Calculated properties

| Crystal | Case | Theory | Remark | Result |
|---|---|---|---|---|
| gaseous BMe3(PH3) | name: trimethyl(phosphine)boron | CCSD(T)//ωB97X-D3(BJ) | not checked against measurements; the ion is at best metastable | anion vertical detachment energy (the anion is in loosely held pieces) 2.12 eV |
| gaseous Ni(CO)3(CNMe) | name: tricarbonyl(methyl isocyanide)nickel | PBE0-D3(BJ)//ωB97X-D3(BJ) | not checked against measurements; the double hybrid and the other functionals disagree; the ion is at best metastable | anion vertical detachment energy 1.18 eV |
| gaseous Pt(MeCp) | name: (methylcyclopentadienyl)platinum | PBE0-D3(BJ)//ωB97X-D3(BJ) | not checked against measurements; includes a large, rough spin-orbit shift | anion vertical detachment energy (the anion is rearranged) 1.70 eV |
| gaseous Mo(MeCp)(CO)2 | name: dicarbonyl(methylcyclopentadienyl)molybdenum | B2GP-PLYP-D3(BJ)//ωB97X-D3(BJ) | not checked against measurements; spin-contaminated | anion vertical detachment energy 2.14 eV |
| gaseous Rh(NH2) | name: amidorhodium | r2SCAN-D4//ωB97X-D3(BJ) | not checked against measurements; not a one-electron transition, so may not be a spectrum's first strong band | anion vertical detachment energy 0.96 eV |
| gaseous RuEt | name: ethylruthenium | r2SCAN-D4//ωB97X-D3(BJ) | not checked against measurements | anion vertical detachment energy 0.72 eV |
| gaseous FeCp | name: (cyclopentadienyl)iron | CCSD(T)//ωB97X-D3(BJ) | not checked against measurements | anion vertical detachment energy 0.83 eV |
| gaseous CH2=CMeCOOMe | name: methyl methacrylate | B2GP-PLYP-D3(BJ)//ωB97X-D3(BJ) | not checked against measurements; the ion is at best metastable | anion vertical detachment energy 0.11 eV |
| gaseous Zr(MeCp) | name: (methylcyclopentadienyl)zirconium | ωB97M-V//ωB97X-D3(BJ) | not checked against measurements; spin-contaminated | anion vertical detachment energy 0.63 eV |
| gaseous ReO2(OH) | name: hydroxodioxorhenium | ωB97M-V//ωB97X-D3(BJ) | not checked against measurements; spin-contaminated | anion vertical detachment energy 2.46 eV |
| gaseous RuO3F | name: fluorotrioxoruthenium | CCSD(T)//ωB97X-D3(BJ) | not checked against measurements; spin-contaminated | anion vertical detachment energy 3.64 eV |
| gaseous CoCp(NH3) | name: ammine(cyclopentadienyl)cobalt | PBE0-D3(BJ)//ωB97X-D3(BJ) | not checked against measurements; a structure keeps a stray imaginary mode; the ion is at best metastable | anion vertical detachment energy (the anion is in loosely held pieces) 1.22 eV |
| gaseous LaCp | name: (cyclopentadienyl)lanthanum | PBE0-D3(BJ)//ωB97X-D3(BJ) | not checked against measurements | anion vertical detachment energy 0.60 eV |
| gaseous BMe2(OAc) | name: (acetato)dimethylborane | B2GP-PLYP-D3(BJ)//ωB97X-D3(BJ) | not checked against measurements; the ion is at best metastable | anion vertical detachment energy 0.95 eV |
| gaseous HfH(NMe2) | name: (dimethylamido)hydridohafnium | B2GP-PLYP-D3(BJ)//ωB97X-D3(BJ) | not checked against measurements; spin-contaminated | anion vertical detachment energy 0.18 eV |
| gaseous TiI2 | name: titanium diiodide | r2SCAN-D4//ωB97X-D3(BJ) | not checked against measurements; a ground state's spin is unsure; probably a little low, as the bonds to iodine come out too short | anion vertical detachment energy 1.88 eV |
| gaseous CNMe | name: methyl isocyanide | r2SCAN-D4//ωB97X-D3(BJ) | not checked against measurements; the ion is at best metastable | anion vertical detachment energy (the anion is in loosely held pieces) 3.96 eV |
| gaseous CdO | name: cadmium monoxide | r2SCAN-D4//ωB97X-D3(BJ) | not checked against measurements | anion vertical detachment energy 1.98 eV |
| gaseous FeF | name: iron monofluoride | r2SCAN-D4//ωB97X-D3(BJ) | not checked against measurements | anion vertical detachment energy 1.45 eV |
| gaseous BCl2(OiPr) | name: dichloro(isopropoxy)borane | PBE0-D3(BJ)//ωB97X-D3(BJ) | not checked against measurements; the ion is at best metastable | anion vertical detachment energy 1.31 eV |
| gaseous TaCl2Br | name: bromodichlorotantalum | PBE0-D3(BJ)//ωB97X-D3(BJ) | not checked against measurements | anion vertical detachment energy 1.86 eV |
| gaseous Zr(OMe)3(SMe) | name: (methanethiolato)trimethoxozirconium | PBE0-D3(BJ)//ωB97X-D3(BJ) | not checked against measurements; the ion is at best metastable | anion vertical detachment energy 1.15 eV |
| gaseous BMe(AsH3) | name: (arsine)(methyl)boron | B2GP-PLYP-D3(BJ)//ωB97X-D3(BJ) | not checked against measurements; spin-contaminated; the ion is at best metastable | anion vertical detachment energy 0.59 eV |
| gaseous MnI(CO)3 | name: tricarbonyliodomanganese | r2SCAN-D4//ωB97X-D3(BJ) | not checked against measurements; probably a little low, as the bonds to iodine come out too short | anion vertical detachment energy 2.57 eV |